{"formula": "Fddd Ag2SeO4(001) on Pm-3m Na3OCl(100)", "xc": "r2SCAN+rVV10 with HSE06 band edges", "valence band discontinuity ΔEv (positive if higher in Ag2SeO4) [eV]": -0.27, "conduction band discontinuity ΔEc (positive if higher in Ag2SeO4) [eV]": -1.90}
{"formula": "Fm-3m CrN(100)/P-4m2 InGaP2(100) [zincblende (110)]", "xc": "r2SCAN+rVV10 with HSE06 band edges", "valence band discontinuity ΔEv (positive if higher in CrN) [eV]": -0.25, "conduction band discontinuity ΔEc (positive if higher in CrN) [eV]": -0.41}
{"formula": "P6_3/mmc WS2(0001)/R-3 ZnPdF6(01-12)", "xc": "r2SCAN+rVV10 with HSE06 band edges", "valence band discontinuity ΔEv (positive if higher in WS2) [eV]": 3.35, "conduction band discontinuity ΔEc (positive if higher in WS2) [eV]": 0.96}
{"formula": "I-42d AgInSe2(110)/I-42d CuGaTe2(110)", "xc": "HSE", "remark": "not checked against measurements", "valence band discontinuity ΔEv (positive if higher in AgInSe2) [eV]": -0.81, "conduction band discontinuity ΔEc (positive if higher in AgInSe2) [eV]": -1.13}
{"formula": "R-3c Ga2O3(10-11) on P42/mnm MnF2(100)", "xc": "r2SCAN+rVV10 with HSE06 band edges", "valence band discontinuity ΔEv (positive if higher in Ga2O3) [eV]": -1.02, "conduction band discontinuity ΔEc (positive if higher in Ga2O3) [eV]": -1.20}
{"formula": "P42/mnm MnO2(101) on P63/mmc BN(0001)", "xc": "r2SCAN+rVV10 with HSE06 band edges", "valence band discontinuity ΔEv (positive if higher in MnO2) [eV]": -0.95, "conduction band discontinuity ΔEc (positive if higher in MnO2) [eV]": -4.70}
{"formula": "Pnna GeAsSe(001)/P4_2/nmc HfO2(001)", "xc": "r2SCAN+rVV10 with HSE06 band edges", "valence band discontinuity ΔEv (positive if higher in GeAsSe) [eV]": 2.19, "conduction band discontinuity ΔEc (positive if higher in GeAsSe) [eV]": -1.84}
{"formula": "Cmcm YBO3(100)/I4_1/amd HfSiO4(101)", "xc": "r2SCAN+rVV10 with HSE06 band edges", "valence band discontinuity ΔEv (positive if higher in YBO3) [eV]": 0.22, "conduction band discontinuity ΔEc (positive if higher in YBO3) [eV]": 0.05}
{"formula": "F-43m BeTe(110)/I-42d ZnSnP2(110)", "xc": "r2SCAN+rVV10", "remark": "not checked against measurements", "valence band discontinuity ΔEv (positive if higher in BeTe) [eV]": 0.14, "conduction band discontinuity ΔEc (positive if higher in BeTe) [eV]": 0.88}
{"formula": "Cmcm La3TaO7(001)/Pnma GdGaO3(001)", "xc": "r2SCAN+rVV10 with HSE06 band edges", "remark": "4f levels left out", "valence band discontinuity ΔEv (positive if higher in La3TaO7) [eV]": 0.64, "conduction band discontinuity ΔEc (positive if higher in La3TaO7) [eV]": -0.26}
{"formula": "I4/m CsAgO(110)/Pbcn MgTe2O5(010)", "xc": "r2SCAN+rVV10 with HSE06 band edges", "valence band discontinuity ΔEv (positive if higher in CsAgO) [eV]": 0.07, "conduction band discontinuity ΔEc (positive if higher in CsAgO) [eV]": -0.46}
{"formula": "I-43d Th3Sb4(110)/F-43m CuBr(110)", "xc": "r2SCAN+rVV10 with HSE06 band edges", "valence band discontinuity ΔEv (positive if higher in Th3Sb4) [eV]": 0.55, "conduction band discontinuity ΔEc (positive if higher in Th3Sb4) [eV]": -1.50}
{"formula": "P-4m2 InGaSb2(001) [zincblende (100)]/I-42d CuInTe2(001), lattice match 3", "xc": "HSE", "remark": "not checked against measurements", "valence band discontinuity ΔEv (positive if higher in InGaSb2) [eV]": 0.08, "conduction band discontinuity ΔEc (positive if higher in InGaSb2) [eV]": -0.64}
{"formula": "I-42d CuAlTe2(110)/P2_1/m TiS3(001)", "xc": "r2SCAN+rVV10 with HSE06 band edges", "valence band discontinuity ΔEv (positive if higher in CuAlTe2) [eV]": 0.58, "conduction band discontinuity ΔEc (positive if higher in CuAlTe2) [eV]": 1.60}
{"formula": "P-4m2 InGaSb2(100) [zincblende (110)]/P-4m2 CdZnTe2(100) [zincblende (110)]", "xc": "r2SCAN+rVV10 with HSE06 band edges", "remark": "not checked against measurements", "valence band discontinuity ΔEv (positive if higher in InGaSb2) [eV]": 0.78, "conduction band discontinuity ΔEc (positive if higher in InGaSb2) [eV]": -0.64}
{"formula": "P6_3/mmc WS2(0001)/Cmce KO(111)", "xc": "r2SCAN+rVV10 with HSE06 band edges", "valence band discontinuity ΔEv (positive if higher in WS2) [eV]": -0.20, "conduction band discontinuity ΔEc (positive if higher in WS2) [eV]": -2.93}
{"formula": "F-43m ZnS(100)/F-43m CuCl(100), lattice match 2", "xc": "r2SCAN+rVV10 with dielectric-dependent hybrid r2SCAN band edges", "remark": "not checked against measurements", "valence band discontinuity ΔEv (positive if higher in ZnS) [eV]": -1.14, "conduction band discontinuity ΔEc (positive if higher in ZnS) [eV]": -0.23}
{"formula": "Cmc2_1 Rb2S3(110)/Fm-3m CaF2(111)", "xc": "r2SCAN+rVV10 with HSE06 band edges", "valence band discontinuity ΔEv (positive if higher in Rb2S3) [eV]": 5.29, "conduction band discontinuity ΔEc (positive if higher in Rb2S3) [eV]": -1.81}
{"formula": "Cmc2_1 ZrGeTe4(010)/R-3 CaSnO3(10-14)", "xc": "r2SCAN+rVV10 with HSE06 band edges", "valence band discontinuity ΔEv (positive if higher in ZrGeTe4) [eV]": 3.04, "conduction band discontinuity ΔEc (positive if higher in ZrGeTe4) [eV]": -1.12}
{"formula": "F-43m CdTe(110) on F-43m BeTe(110)", "xc": "r2SCAN+rVV10 with HSE06 band edges", "valence band discontinuity ΔEv (positive if higher in CdTe) [eV]": -0.17, "conduction band discontinuity ΔEc (positive if higher in CdTe) [eV]": -1.27}
{"formula": "P42/nmc ZrO2(001) on I4/mmm Bi2O2Te(112)", "xc": "r2SCAN+rVV10 with HSE06 band edges", "valence band discontinuity ΔEv (positive if higher in ZrO2) [eV]": -3.95}
{"formula": "I-42d AgAlSe2(101) on I-42d MgGeAs2(101), fit 2", "xc": "r2SCAN+rVV10", "remark": "this method missed its lab check", "valence band discontinuity ΔEv (positive if higher in AgAlSe2) [eV]": -0.64, "conduction band discontinuity ΔEc (positive if higher in AgAlSe2) [eV]": -0.08}
{"formula": "P-4m2 AlInP2(100) [zincblende (110)]/P4/nmm BaHBr(101)", "xc": "r2SCAN+rVV10 with HSE06 band edges", "valence band discontinuity ΔEv (positive if higher in AlInP2) [eV]": 1.93, "conduction band discontinuity ΔEc (positive if higher in AlInP2) [eV]": 0.04}
{"formula": "F-43m GaAs(100)/I-42d ZnSnAs2(100), lattice match 3", "xc": "r2SCAN+rVV10", "remark": "not checked against measurements", "valence band discontinuity ΔEv (positive if higher in GaAs) [eV]": -0.23, "conduction band discontinuity ΔEc (positive if higher in GaAs) [eV]": 0.42}
{"formula": "F-43m AlSb(110) on Fm-3m GeTe(100)", "xc": "r2SCAN+rVV10 with HSE06 band edges", "valence band discontinuity ΔEv (positive if higher in AlSb) [eV]": -0.41, "conduction band discontinuity ΔEc (positive if higher in AlSb) [eV]": 0.86}
{"formula": "I-42d AgInSe2(110) on F-43m ZnTe(110)", "xc": "HSE", "remark": "not checked against measurements", "valence band discontinuity ΔEv (positive if higher in AgInSe2) [eV]": -0.42, "conduction band discontinuity ΔEc (positive if higher in AgInSe2) [eV]": -1.57}
{"formula": "P-3m1 MgAl2C2(0001)/P4_2/mnm CoF2(101)", "xc": "r2SCAN+rVV10 with HSE06 band edges", "valence band discontinuity ΔEv (positive if higher in MgAl2C2) [eV]": 2.11, "conduction band discontinuity ΔEc (positive if higher in MgAl2C2) [eV]": -0.33}
{"formula": "F-43m ZnSe(110) on P-4m2 Ga2AsP(100) [zincblende (110)]", "xc": "r2SCAN+rVV10 with dielectric-dependent hybrid r2SCAN band edges", "remark": "not checked against measurements", "valence band discontinuity ΔEv (positive if higher in ZnSe) [eV]": -0.98, "conduction band discontinuity ΔEc (positive if higher in ZnSe) [eV]": -0.08}
{"formula": "P6_3/m Si3N4(10-10)/Fd-3m Ge(110)", "xc": "r2SCAN+rVV10 with HSE06 band edges", "valence band discontinuity ΔEv (positive if higher in Si3N4) [eV]": -2.14, "conduction band discontinuity ΔEc (positive if higher in Si3N4) [eV]": 2.98}
{"formula": "Pm-3m SrTiO3(100)/P6_3/mmc MoS2(0001)", "xc": "r2SCAN+rVV10 with HSE06 band edges", "valence band discontinuity ΔEv (positive if higher in SrTiO3) [eV]": -1.19, "conduction band discontinuity ΔEc (positive if higher in SrTiO3) [eV]": 0.70}
{"formula": "P3_221 SiO2(01-11)/Pn-3m Ag2O(110)", "xc": "r2SCAN+rVV10 with HSE06 band edges", "valence band discontinuity ΔEv (positive if higher in SiO2) [eV]": -2.78, "conduction band discontinuity ΔEc (positive if higher in SiO2) [eV]": 4.05}
{"formula": "Cc Ga2Se3(010)/Pn-3m SiC2N4(110)", "xc": "r2SCAN+rVV10 with HSE06 band edges", "valence band discontinuity ΔEv (positive if higher in Ga2Se3) [eV]": 0.71, "conduction band discontinuity ΔEc (positive if higher in Ga2Se3) [eV]": -2.80}